DFT results

formula; case; method; remark; Ir 4f7/2 BE (vs. EF, one-point calibration to experiment) [eV]; EB(Ir 4f7/2) − EB(substrate Ir 4f7/2) [eV]
Ir(111) (clean surface); "surface Ir atom (bonded to 9 Ir, and to C and Al of the adsorbate; 0.2 Å above the adsorbate-free surface's top heavy atom) beside intact adsorbed AlMeCl2, at a coverage of 0.98/nm²"; PBEsol ΔSCF on r²SCAN+rVV10 geometries; its lab check passed, but had no case like this; 60.54; -0.27